Calculated properties

## rock-salt MgSe
HSE12 results
calculated E_g (direct): 3.871 eV
experiment: MgSe (zincblende, F-43m): band gap 4.0 eV

## sodium gold hydride Na₂AuH₅ (I4mm)
PBEsol+SOC results
remark: doubtful: it includes the strain energy of another functional's geometry
formation enthalpy: -0.15 eV atom⁻¹

## gallium bismuth antimonide Ga₄BiSb₃ (P4̄3m)
PBEsol results
electronic density of states near the Fermi level (within about 0.4 eV): 0.058 states/eV per atom
frequency of the highest optical mode at Γ in the computed cell: 211.6 1/cm
ΔE_mix vs. F4̄3m GaSb and F4̄3m GaBi: 5.386 meV atom⁻¹

## Hg5AuCu2 (I4/mmm)
HSE06 results
formation enthalpy: 0.13 eV atom⁻¹

## magnesium gallium aluminum oxide Mg₂Ga₃AlO₈ (R3m), -1.5% biaxial strain parallel to (0001)
PBEsol results
lowest optical phonon frequency at Γ (imaginary shown as negative): 119.2 1/cm
orientation-averaged phonon thermal conductivity at 300 K: 19.09 W/m·K
300 K lattice thermal conductivity (LTC) transverse to the c axis: 19.22 W/m·K
κ_L,c(300 K): 18.82 W/m·K
mean κ_lat of the monoisotopic crystal at T = 300 K: 19.26 W/m·K

## Ge₇C (Pm)
HSE12s results
electronic density of states near the Fermi level (within about 0.2 eV): 0.045 states/eV per atom
G_VRH: 65.23 GPa
modulus of elasticity (Hill average): 156.5 GPa
isotropic Poisson ratio (VRH): 0.200
empirical Vickers hardness estimate: 9.849 GPa
longitudinal acoustic velocity (polycrystalline average): 5.635 km s⁻¹

## PdNiSn intermetallic (P4₂/mmc), in the unit cell of CuNiSn
PBEsol results
calculated E_gap: 0.00 eV

## magnesium zinc selenide MgZn₃Se₄ (P4̄3m)
PBEsol results
single-crystal elastic constant C44: 32.55 GPa
isotropic Poisson ratio (VRH): 0.327
longitudinal acoustic velocity (polycrystalline average): 4.380 km s⁻¹
S-wave velocity of the polycrystalline material: 2.221 km s⁻¹
θ_D^el: 259.8 K

## Sr2LaFeO6 (Fm-3m)
r2SCAN results
remark: not the ground state; without LO-TO splitting
ω_max(Γ): 759 1/cm

## ZrCu₂Ga intermetallic (Fm3̄m), uniaxial [111] strain of -0.75%
HSE06 results
remark: without LO-TO splitting
ω_max(Γ): 217 1/cm

## YPtAuAg intermetallic (I4̄m2), uniaxial [001] strain of +1%
LDA results
electronic density of states near the Fermi level (within about 0.2 eV): 0.302 states/eV per atom
average v_F: 6.473 10⁵ m/s
strain energy: 0.711 meV atom⁻¹
axial stress under uniaxial loading (tensile positive): 1.385 GPa

## SrLaRu₂Sn₂ intermetallic (P4mm)
HSE06 results
electronic density of states near the Fermi level (within about 0.2 eV): 0.596 states/eV per atom